{"compound": "LiBeInBr4", "space_group": "P21/m", "method": "r²SCAN+rVV10", "hole mass (at 7° from the normal to the ab plane) [m_e]": 0.63, "hole mass (along b) [m_e]": 1.5, "hole mass (at 7° from a) [m_e]": 1.6}
{"compound": "KTi2Cl6", "space_group": "C2/m", "method": "r²SCAN+U+rVV10", "hole mass (along b) [m_e]": 3.2, "hole mass (at 3° from a) [m_e]": 7.0}
{"compound": "Rb2SbBr5", "space_group": "I4mm", "method": "r²SCAN+rVV10", "hole mass (in the ab plane) [m_e]": 1.2}
{"compound": "CsZnGaBr4", "space_group": "P21/m", "method": "r²SCAN+rVV10", "hole mass (along a) [m_e]": 0.49, "hole mass (normal to the ab plane) [m_e]": 4.1, "hole mass (along b) [m_e]": 4.5}